First-principles data

DFT-r2SCAN gives Bi diffusion along the Σ5 (210)[001] symmetric tilt grain boundary in fcc Cu (remark: this method missed its lab check; may depend on the cell's width) a migration activation energy Em of interstitial(cy) Bi parallel to [001] of 1.28 eV and a migration activation energy Em of interstitial(cy) Bi parallel to [1-20] of 1.28 eV.
ωB97M-V/SMD//B3LYP-D4 predicts that the aqueous Si(OSiH₃)F₂-OSiH₃ + F⁻ reaction (Si–O cleavage, SiO₂ cluster model) (with 6 extra explicit water molecules and 1 M etchant, via an associative route) (remark: this method missed its lab check; the change with temperature is unreliable) has a Δ‡G at 80 °C (greatest increase from the reactants or any preceding local minimum) of 48.4 kJ/mol and a log10(k_Eyring/s⁻¹) per bond at 80 °C with 1 mol/L etchant of 5.7.
rev-vdW-DF2 gives the elementary step SiClI* → SiCl* + I* at the Co/Si-terminated (110) surface of CoSi₂ (remark: not checked against measurements) a ΔrE for separately adsorbed species of -0.63 eV.
rev-vdW-DF2 gives the band of the symmetric Si-Cl stretch of Cl bonded to Si (one mode per cell) at the reacting site after the step O-SiMe3* + SiCl4 → O-SiCl3* + SiMe3Cl (earlier: SiMe3(NMe2) binds at O-H and loses NMe2 as HNMe2) on α-cristobalite SiO2(101) with 4.9 single silanols per nm² (1.6 nm² cell) (remark: the product may have lower forms) a mean bond length ⟨r⟩ of the stretching bonds of 2.040 Å.